a (111) superlattice of perovskite SrTiO3 and BaZrO3, 2 and 2 cation planes in turn, stress-free, space group P1 | r2SCAN+rVV10 (remark: not checked against measurements) | mean zirconium–ligand distance 2.080 Å | minimum Zr bond distance d_min 2.063 Å | Zr-site ECoN 6 | maximum atomic displacement of Zr relative to its ideal position 0.09 Å | maximum atomic displacement of O relative to its ideal position 0.21 Å
Mg diffusion along the Σ = 5 symmetrical [001] tilt boundary on the (310) plane in body-centred cubic Mo | DFT (r2SCAN) (remark: this method missed its lab check) | Mg_Mo–V_Mo pair migration barrier along [001] 2.18 eV | Mg_Mo–V_Mo pair migration barrier along [1-30] 2.28 eV
monoclinic HfO2 in P21/c, vacancy of Hf next to a vacancy of O, on the O site with 3 Hf neighbours at a mean 2.08 Å, net spin 0 μB at charge 0 and 1 μB at charge -1, in a metastable form at charge 0 | hybrid DFT (HSE06) (remark: one charge is never the lowest (negative U); one vibration describes it poorly; such values missed their lab check) | ħΩ (charge 0, 0/-1 configuration coordinate) 84 meV | dimensionless Huang–Rhys coupling constant S for the defect relaxing in charge state -1 from its charge 0 geometry 120 | ħΩ (charge -1, 0/-1 configuration coordinate) 32 meV
CoCl2(10-14) with one added CoCl2 unit, added Co atom (originally bonded to 4 Cl) carrying 1 OCH3 (the surface has 1 Cl fewer), 1.49 nm² cell | r2SCAN+rVV10 | atoms-in-molecules (AIM) Bader charge of Co 1.14 e | summed ligand Bader charge -0.60 e | displacement of the Co atom away from the surface 0.35 Å | shortest Co–surface bond length 2.18 Å | number of surface atoms still bonded to the Co atom 3
a-In-Zn-O (cation ratio In:Zn = 2:1), Zn atom (bonded to 3 O; to 4 O without the defect; 2.73 Å from the defect) at an O vacancy holding one H (charge +1; as H on metal; the missing O was bonded to 3 In and 1 Zn; nearest metals In at 2.3 Å, In at 2.4 Å, In at 2.4 Å, Zn at 2.7 Å and In at 2.9 Å) | DFT (r2SCAN) (remark: not checked against measurements; a learned potential made the glass; the structure isn't a minimum in HSE06; includes a lasting rearrangement of the glass; without the cell's charged background, about 0.2 eV higher per unit of positive charge; with the core hole its sign may differ) | initial-state Zn 1s binding energy relative to the average for zinc in the defect-free film 0.58 eV | initial-state contribution to the Zn 1s binding energy shift, referenced to the same atom with no defect present -0.03 eV
amorphous Ga-Zn oxide (Ga:Zn = 1:5), O atom (of a hydroxyl; neighbours Zn at 2.02 Å (which has 4 O), Zn at 2.06 Å (5 O), Zn at 2.06 Å (4 O); H at 0.975 Å; 0.97 Å from the defect) at interstitial H (charge +1; as a hydroxyl; nearest metals Zn at 2.4 Å, Zn at 2.4 Å, Zn at 2.5 Å, Zn at 2.6 Å and Zn at 2.8 Å) | DFT (r2SCAN) (remark: not checked against measurements; a learned potential made the glass; includes a lasting rearrangement of the glass; without the cell's charged background, about 0.2 eV higher per unit of positive charge; with the core hole its sign may differ) | initial-state O 1s binding energy relative to the average for oxygen in the defect-free film 0.94 eV | initial-state contribution to the O 1s binding energy shift, referenced to the same atom with no defect present 0.69 eV
tungsten carbide WC in P-6m2, WC-type crystal, [10-10] compressive loading, cell otherwise free to relax | DFT (r2SCAN) (remark: past the first instability in r2SCAN) | lowest vibrational frequency of a small supercell strained 16% in compression (rigid translations removed, imaginary shown as negative) 4.50 THz
clean (110) facet of RuAl, ordered monolayer of the carboxylic acid C12H22O2 (R-COOH → RCOO* + ½ H2, R = undec-10-enyl), Γ = 5.32 molecules nm⁻², 2/cell | rev-vdW-DF2 (remark: not checked against measurements; r2SCAN+rVV10's magnetism here may be an artefact) | ΔE_rxn per molecule (vs uncoated surface + gas, negative if favourable) -2.21 eV | grafting energy per unit area from the vapour onto the ungrafted surface (negative = favourable) -11.7 eV/nm² | work function of the bare surface 4.95 eV
amorphous In-Zn oxide (In:Zn = 1:2), Zn atom (bonded to 3 O and 1 H; to 3 O without the defect; 1.70 Å from the defect) at an O vacancy holding one H (charge +1; as H on metal; the missing O was bonded to 1 In and 3 Zn; nearest metals Zn at 1.9 Å, Zn at 2.0 Å, In at 2.3 Å, Zn at 2.6 Å and Zn at 3.4 Å) | DFT (r2SCAN) (remark: such values missed their lab check; a learned potential made the glass; the sign means little, as η is near 1) | electric quadrupole interaction constant C_Q(⁶⁷Zn) 26.1 MHz | EFG asymmetry parameter η 0.95
(101) surface of α-cristobalite SiO2 with a single-silanol density of 4.9 nm⁻², surface O atom (bonded to H and Si, and to Al of the adsorbate; 0.1 Å below the adsorbate-free surface's top heavy atom) beside the adsorbed product of the step O-AlEt2* + O3 → O-AlEt(CH2CH2-OOOH)* (earlier: AlEt3 monomer binds at O-H and loses Et as C2H6), adsorbed at a surface density of 0.61 × 10¹⁴ per cm² | r2SCAN ΔSCF on r2SCAN+rVV10 geometries (remark: its lab check passed, but had no case like this; the product may have lower forms) | O 1s BE (vs. E_vac of the adsorbate-free surface, one-point calibration to experiment) 539.82 eV | ΔEB(O 1s) relative to the substrate line 1.85 eV | initial-state contribution to the substrate-referenced oxygen 1s binding-energy shift 1.59 eV | final-state (screening) contribution to the O 1s binding energy shift from the substrate line 0.26 eV
a shorted capacitor of polar (Pca21) HfO2 (111) between Ru(0001) electrodes, 6 cation planes thick, hcp Ru strained to fit the film, abrupt single-domain model, polarization counted from cubic fluorite, with 1/2 N added for each outermost cation at its top interface, at the bottom electrode | RPBE on r2SCAN+rVV10 geometries (remark: the same calculation in r2SCAN+rVV10 missed its lab check; includes any change in the interface's bonding) | Φn(P away from electrode) − Φn(P toward electrode) -0.13 eV
amorphous phase of In-Ga-Zn-O with 2:1:1 cation stoichiometry, Zn atom (bonded to 5 O at 1.99 to 2.15 Å), quenched sample no. 8, free of defects | HSE06 on r2SCAN geometries (remark: such values missed their lab check; a learned potential made the glass) | electric quadrupole interaction constant C_Q(⁶⁷Zn) 19.5 MHz
magnesium oxide MgO in Fm-3m, complex of a Sc dopant on a Mg site and a B dopant on a Mg site, charge +2, Cs symmetry, atom: the defect's B, with 3 O and 3 Mg as neighbours | DFT (r2SCAN) | ωE (stiffest axis, all other atoms clamped) 1011 cm^-1 | Einstein wavenumber along the intermediate principal axis (all other atoms fixed) 1004 cm^-1 | Einstein-oscillator wavenumber ν̃_E for one atom vibrating along its axis of smallest force constant in an otherwise rigid lattice 654 cm^-1
gaseous (SiMe2O)3, name: hexamethylcyclotrisiloxane | G0W0@ωB97X-D3(BJ)//ωB97X-D3(BJ) | BE of occupied level 1 (levels counted from the highest, degeneracies grouped) 10.0 eV | BE of occupied level 2 (levels counted from the highest, degeneracies grouped) 10.7 eV | BE of occupied level 3 (levels counted from the highest, degeneracies grouped) 11.8 eV | BE of occupied level 4 (levels counted from the highest, degeneracies grouped) 12.5 eV | BE of occupied level 5 (levels counted from the highest, degeneracies grouped) 12.5 eV | BE of occupied level 6 (levels counted from the highest, degeneracies grouped) 13.3 eV
elementary step CCCHCHO* + O* → CCCHCO* + OH* on Ir(100) | rev-vdW-DF2 (remark: this method missed its lab check) | activation barrier from reactants adsorbed at infinite separation 1.38 eV
4H-SiC in P6_3mc, complex of a P dopant on a Si site and a Cl dopant on a C site, 4H polytype, charge +2, on the C site with 4 Si at 1.89 Å and the Si site with 4 C at 1.89 to 1.90 Å, atom: C with 1 P at 1.80 Å and 3 Si at 1.91 to 1.92 Å, 1.8 Å from the defect | PBEsol ΔSCF on r2SCAN geometries (remark: such values missed their lab check) | C 1s core-level shift relative to the same site in the perfect crystal 1.33 eV | C 1s BE shift referenced to the mean over C sites in the pristine host 1.31 eV
α-AlF3 in R-3c, Sb dopant on an Al site | hybrid DFT (HSE06) (remark: a charge may not be stable; the host's gap may be too narrow) | triple acceptor level (2−/3−) below Ec 0.09 eV
the reaction Ti(N(CH3)2)2Cl2* → Ti(N(CH3)2)Cl2* + N(CH3)2* on Si-terminated C54-TiSi2(111) precovered with 17.6 Ti per nm², 1.36 nm² cell | harmonic transition-state theory on RPBE//rev-vdW-DF2 (remark: the program warned about an electronic state; an adsorbed state may be short-lived; it may split as it lands; may be too fast, as any rise to the separated fragments isn't counted) | log10 of the rate constant of the forward reaction in s⁻¹ at 200 °C 12.4 | log10 of the rate constant of the forward reaction in s⁻¹ at 300 °C 12.6 | log10 of the rate constant of the forward reaction in s⁻¹ at 400 °C 12.7
gaseous MoCl(OEt), name: chloro(ethoxo)molybdenum | G0W0@ωB97X-D3(BJ)//ωB97X-D3(BJ) (remark: not checked against measurements) | BE of occupied level 1 (levels counted from the highest, degeneracies grouped) 7.9 eV | BE of occupied level 2 (levels counted from the highest, degeneracies grouped) 8.3 eV | BE of occupied level 3 (levels counted from the highest, degeneracies grouped) 9.1 eV | BE of occupied level 4 (levels counted from the highest, degeneracies grouped) 10.8 eV | BE of occupied level 5 (levels counted from the highest, degeneracies grouped) 11.1 eV | BE of occupied level 6 (levels counted from the highest, degeneracies grouped) 11.2 eV
reaction RuOF4(g) + SiH2Cl2(g) → RuO(SiHCl2)F3(g) + HF(g) | transition-state theory with Eckart tunneling on PBE0-D3(BJ)//ωB97X-D3(BJ) (remark: not checked against measurements) | log10 rate constant (cm3 molecule-1 s-1, 100 °C, high-P limit) -31.0 | log10 rate constant (cm3 molecule-1 s-1, 200 °C, high-P limit) -27.6 | log10 rate constant (cm3 molecule-1 s-1, 300 °C, high-P limit) -25.3 | log10 rate constant (cm3 molecule-1 s-1, 400 °C, high-P limit) -23.7
amorphous In-Ga oxide (In:Ga = 1:2), Ga atom (bonded to 4 O; 3.73 Å from the defect) at interstitial H (charge +1; as a hydroxyl; nearest metals Ga at 2.2 Å, Ga at 2.4 Å, Ga at 2.7 Å, Ga at 2.7 Å and Ga at 2.8 Å) | LAK on r2SCAN geometries (remark: such values missed their lab check; a learned potential made the glass; includes a lasting rearrangement of the glass; the sign means little, as η is near 1) | ⁷¹Ga C_Q -10.0 MHz
amorphous In-Ga oxide (In:Ga = 1:5), O atom (bonded to 2 In and 1 Ga; 2.59 Å from the defect) at an O vacancy with two H 3.9 and 4.1 Å away (charge 0; as two H on metals; the missing O was bonded to 3 Ga; the metals nearest to the vacant site are Ga at 2.1 Å, Ga at 2.1 Å, Ga at 2.8 Å, Ga at 2.9 Å and Ga at 2.9 Å) | DFT (r2SCAN) (remark: not checked against measurements; a learned potential made the glass; includes a lasting rearrangement of the glass; with the core hole its sign may differ) | initial-state O 1s binding energy relative to the average for oxygen in the defect-free film -0.45 eV | initial-state contribution to the O 1s binding energy shift, referenced to the same atom with no defect present -0.31 eV
reaction Rh(EtCp)(CO)2* → Rh(CO)2* + (EtCp)* on Rh(111) precovered with 7.6 CO per nm², 1.57 nm² surface supercell | optB88-vdW//rev-vdW-DF2 (remark: the same calculation in rev-vdW-DF2 missed its lab check on clean surfaces' barriers; only an estimate, as no saddle converged) | reaction barrier measured from the adsorbed reactant 2.84 eV | TS energy shift, covered minus clean surface, gas-referenced 2.83 eV
additional Mn atom in organosilicate glass (SiCOH) with a 25% fraction of CH2 bridging groups, q = +1, EF = Eg/2 above the VBM, average of the lowest-energy sites of all cells | HSE06 on r2SCAN geometries (remark: not checked against measurements; the glass is a bond-switching model) | solution energy relative to a free Mn atom -0.48 eV